Simulation summary

LC-ωPBE-D3(BJ)/SMD//B3LYP-D4 predicts that the aqueous cleavage of the Ti-N bond of TiF3-NHTi(OH)3 (a cluster model of the oxidised surface of a nitride of Ti) by H3PO4 (3 further explicit waters, etchant at 1 mol/L, a path on which the metal first binds the new group) (remark: this method missed its lab check; includes the metal's uptake of water; the metal may hold too few waters; forms with a further bridge, which can be much lower, were left out) has a Gibbs energy of the reactant complex relative to the separated reactants (25 °C) of -84.1 kJ/mol, a Gibbs energy of the first transition state relative to the separated reactants (Ti-O forms, 25 °C) of -57.3 kJ/mol, a Gibbs energy of the intermediate relative to the separated reactants (with the bond whole and a new group other than water on the metal, 25 °C) of -113.9 kJ/mol and a Gibbs energy of the product complex relative to the separated reactants (25 °C) of -172.6 kJ/mol. r2SCAN on r2SCAN+rVV10 geometries gives the reaction Zn-O + HCl → Zn-Cl + H-O of one molecule with one Zn-O bond in non-crystalline Zn2SiO4 (one typical site with d(Zn–O) = 1.95 Å, CN(attacked Zn) = 4 O, CN(leaving O) = 1 Si + 2 Zn, angles at O = 109° and 135° to this bond) (remark: the same calculation in r2SCAN+rVV10 missed its lab check on reaction energies; a learned potential made the glass; other bonds change too; the search is unsure in glasses with a metal; the molecule falls apart with no barrier) a reaction energy (from the free gas and the empty glass, negative if favourable) of 1.10 eV. B3LYP-D4/C-PCM gives the first transition state in the aqueous cleavage of the Si-O bond of Si(OSiH3)(OH)F-OSiH3 (a cluster model of SiO2) by two HF (3 further explicit waters, etchant at 1 mol/L, its parts already together, associative path; at this point: Si-F forms) a Si-O distance (bond to the leaving group) of 1.634 Å, a magnitude of the imaginary frequency of 148 cm-1, a Si-F distance (forming bond) of 2.241 Å and an angle between the forming bond and the bond to the leaving group of 82 degrees. RPBE gives a single W adatom on one pseudomorphic layer of Ir grown on Cu(111) (remark: the same calculation in r2SCAN+rVV10 missed its lab check on metal adatoms; the adatom is metastable, as it's lower once it enters or rearranges the surface; the adatom is partly embedded, or the surface buckles under it; the added element's arrangement is assumed) an adsorption energy from the free atom (negative if bound) of -6.112 eV. GGA-PBEsol gives the band of the rock of SiH3 bonded to Si (2 modes per cell) at the reacting site after the step SiH3CH3(g) → SiH3* + CH3* (at the two atoms of one dimer (bare Si and bare Si)) on otherwise H-terminated Si(001)-2×1 (cell area 2.4 nm²) (remark: not checked against measurements; the product may have lower forms) an infrared intensity (per cell, field normal to the surface) of 0.6 km/mol. harmonic transition-state theory on rev-vdW-DF2 gives the reaction Rh(acac)(cod)* → Rh(cyclo[CCH2CH2CHCHCH2CH2CH])(acac)* + H* on Rh(211) (acac: acetylacetonate, cod: 1,5-cyclooctadiene) (remark: this method missed its lab check on barriers) a log10 of the forward rate constant in s⁻¹ (200 °C) of 11.4, a log10 of the forward rate constant in s⁻¹ (300 °C) of 11.8 and a log10 of the forward rate constant in s⁻¹ (400 °C) of 12.0. r2SCAN+rVV10 gives the reaction Ge-H* + SiH2(NEt2)2 → Ge-NEt2* + SiH3(NEt2) (ligand's swap with surface hydrogen) on Ge(100)-(2×1), with one H on each dimer atom (1.28 nm² cell) (remark: not checked against measurements; a lower path may exist) an activation barrier (from the adsorbed state) of 1.42 eV, a transition-state energy (relative to the separated reactants) of 0.80 eV, a reverse barrier (from the adsorbed products) of 0.75 eV and an overall barrier (largest rise from any state to a later one, desorption included) of 1.42 eV. HSE06-D3(BJ) on r2SCAN+rVV10 geometries gives a bilayer of GaSe-type In2SSe (S-In-In-Se from the bottom) in AbbA CbbC stacking (stacking notation starts at the bottom, capitals mark anions) (remark: not checked against measurements) an electrostatic potential step (vacuum above minus below) of 351.3 mV. HSE06 on r2SCAN geometries gives C interstitial at the Si-core 90° basal Shockley partial dislocation in SiC (No. 186) (4H polytype, Burgers vector 1/3⟨1-100⟩, line along ⟨11-20⟩, glide plane (0001), core structure: glide set, with the single-period reconstruction, one defect per 12.3 Å of line) (remark: not checked against measurements) a most stable charge state (at the core, Fermi level at mid-gap) of 0.00 e, a most stable charge state (in the bulk, Fermi level at mid-gap) of 0.00 e, a transition level above the bulk valence band (+1/0, at the core) of 1.48 eV, a transition level above the bulk valence band (0/-1, at the core) of 1.90 eV, a transition level above the bulk valence band (-1/-2, at the core) of 2.44 eV and a transition level above the bulk valence band (+2/+1, in the bulk) of 0.99 eV. r2SCAN ΔSCF on HSE06 geometries gives an Al atom (bonded to 4 O at 1.80 to 1.98 Å and 1 Al at 2.71 Å; 1.5 Å from the defect's centre; 1.5 Å into the amorphous Al2O3 from the interface at the C face (000-1) of 4H-SiC) at an O vacancy (charge 0; 2.1 Å into the amorphous Al2O3 from the interface at the C face (000-1) of 4H-SiC) in a stack of Al2O3 layer on the 4H-SiC(0001) surface (remark: atoms' shifts narrowly missed their lab check; one small model of the interface; the frozen core made Al's shifts 12% off in test molecules) a core-level Al 2p binding-energy shift (relative to the same atom without the defect) of -0.97 eV. DD-r2SCAN predicts that interstitial Fe in monoclinic HfO2 (overall spin moment 4 μB when the defect charge is +2, 3 μB when it is +1) (remark: the host also self-traps holes; such values missed their lab check) has a vertical emission energy if radiative (hole capture at charge +1) of 3.11 eV and a vertical photoionization energy (hole release from charge +2) of 5.04 eV. optB88-vdW//rev-vdW-DF2 predicts that the elementary step CH2C(O)O* + O* → CHC(O)O* + OH* on Ir(100) (remark: not checked against measurements) has a reaction energy (each species adsorbed separately) of -0.21 eV.